Simulation summary

crystal  symmetry  system  functional  calculated band-gap energy [eV]
Tl2HgGeTe4(100) slab  I-42m, No. 121  4.2 Å film  DFT-PBEsol  0.37
BiSO3F  P21/m  (010) surface, 3.5 Å film  HSE12+SOC  3.16
CsCaMnCl6  C2  -  DFT-HSE06  2.06
BeZnTe2(010) slab  Pna21, No. 33  8.2 Å film  DFT-PBEsol  2.23